Simulation summary

Task: estimate the LDA result for BaTiO3 [Pm-3m] (on the lattice of PbTiO3).
Answer: K_0 238 GPa
As measured, unstrained BaTiO3 (cubic perovskite, Pm-3m) has a bulk modulus of 200 GPa.

Q: What does Tersoff (force field) give for zinc monoxide ((0001) biaxial strain, ε_∥ = +3%, ε_⊥ = 0)?
A: The lowest optical phonon frequency at Γ (imaginary shown as negative) is 157.7 1/cm.

Q: What does GFN1-xTB (tight binding) give for a free-standing 2D crystal of Pt₃TeS₂Se₃ (in-plane ε_xx = ε_yy = +2%)?
A: The strain energy is 6.498 meV per atom and the average in-plane stress σ_2D (+ tensile, − compressive) is 1.288 N/m.

Q: What does HSE06@PBE give for SnGeSi2O8 [Pm] (-2.25% biaxial strain in the (100) plane, other dimensions held)?
A: The computed direct band gap is 4.947 eV.

Task: estimate the LDA result for W₂S₃Se [No. 156] (ε_biax = +1.2% in the (0001) plane).
Answer: computed direct band gap 1.276 eV

Task: estimate the LDA result for antifluorite Mg2Ge [Fm-3m].
Answer: volume 20.7 Å³ per atom

Q: What does PBE give for tungsten(IV) telluride [No. 31] (uniaxial strain ∥ [010]: +2%)?
A: The density of electronic states g(E) within roughly 0.4 eV on either side of the Fermi level is 0.312 states/eV per atom.

Q: What does PBE+U give for Cr₂Li₃SbO₆ [No. 12]?
A: The E_f is -2.10 eV per atom.